Simulation summary

O4 Sc2 Zr1 in Cmcm | r²SCAN | largest atom-resolved magnetic moment 0.05 μ_B | saturation magnetization 0.04 T | magnitude of the spin polarisation of the Fermi-level density of states 71 %
Li15 Mn1 O7 P1 in P1 | r²SCAN | net magnetization 0.00 μB/atom
C1 Mo6 Ni6 (211) surface in Fd-3m, treated as non-magnetic | r²SCAN | specific surface energy 3.03 J/m²
Mo1 O5 Rb3 in I4/mcm | r²SCAN+U | formation enthalpy -1.90 eV atom⁻¹
Pd9 Ta1 Ti6 in Fmmm | r²SCAN | theoretical density 9.47 g/cm3 | decomposition energy (negative if stable) 21 meV atom⁻¹ | energy of cohesion 5.12 eV atom⁻¹ | Fermi-level density of states 0.64 per eV per atom
Cl6 Ga1 K1 Na1 Rb1 in P21 | r²SCAN | calculated band gap 4.25 eV
La2WN4 in Aea2 | r²SCAN | theoretical density 8.40 g/cm3 | decomposition energy (negative if stable) 51 meV atom⁻¹ | energy of cohesion 6.36 eV atom⁻¹
Pd2 Pt4 Te11 in P-3m1 | r²SCAN+rVV10 | bulk modulus 47 GPa
CuBe4Te3SeI in P1 | HSE | calculated band gap 2.70 eV
K3BiO3 in P213 | r²SCAN | theoretical density 4.23 g/cm3 | decomposition energy (negative if stable) 10 meV atom⁻¹ | energy of cohesion 3.42 eV atom⁻¹
Cd1 F2 in P42/mnm | r²SCAN+rVV10 | formation enthalpy -2.46 eV atom⁻¹ [expt.: Cd1 F2 (Fm-3m): formation enthalpy = -164.9 kcal/mol, or -2.384 eV/atom (298 K)]
Pt3ZnSi5 in C2/c | r²SCAN | mean energy for a set of vacant lattice sites 1.15 eV
wurtz-stannite Cu2HgSiS4 | r²SCAN | optical dielectric constant calculated with r2SCAN 8.07
Hg1 Mg1 Te2 in F-43m, neutral V_Hg defect | r²SCAN+rVV10 | vacancy-induced change in total magnetic moment 0.00 μ_B
RbBi3O5 in P21/c | r²SCAN | calculated band gap 3.38 eV
Ni4 Pt7 (20-1) surface in P-1 | r²SCAN | work function φ 5.16 eV
As18 Sn7 in R-3m | r²SCAN+rVV10 | atomic volume 25.3 Å^3/atom
Ba1 Se5 Ta8 in Cmmm | r²SCAN | formation enthalpy -0.74 eV atom⁻¹
O5 V2 in P4mm | r²SCAN+rVV10 (remark: no self-trapped carrier was found) | self-trapping energy E_ST for electrons 0.00 eV
Al1 Hg1 Nb6 in P4/nmm | r²SCAN | bulk modulus 148 GPa
Mg2 Ni2 O9 Ta2 (0001) surface in P-3c1 | r²SCAN+U | specific surface energy 1.27 J/m²
Re2B3 in P-6m2 | r²SCAN | net magnetization 0.00 μB/atom
Cd1 Cu8 Mg7 P8 in Pm | HSE | calculated band gap with SOC 0.36 eV
In1 Pt2 Sb1 Zr2 in P-4m2 | r²SCAN | theoretical density 10.34 g/cm3 | energy of cohesion 5.72 eV atom⁻¹